At the r²SCAN+rVV10 level, PaHSeBr (No. 160) shows an orbital-resolved DOS at EF for Pa 6d (eV⁻¹ per Pa atom) of 0.087, an orbital-resolved DOS at EF for Pa 5f (eV⁻¹ per Pa atom) of 1.58, an orbital-resolved DOS at EF for H 1s (eV⁻¹ per H atom) of 0.00, an orbital-resolved DOS at EF for Se 4p (eV⁻¹ per Se atom) of 0.048 and an orbital-resolved DOS at EF for Br 4p (eV⁻¹ per Br atom) of 0.026.
At the r²SCAN+rVV10 level, C13H13Cl3CuN4O2 (No. 2) shows a nearest-neighbour bond length d(O–H) of 0.97 Å, a nearest-neighbour bond length d(N–H) of 1.04 Å, a nearest-neighbour bond length d(C–H) of 1.08 Å, a nearest-neighbour bond length d(C–N) of 1.33 Å, a C–C nearest-neighbor distance of 1.38 Å and a nearest-neighbour bond length d(Cu–N) of 2.02 Å.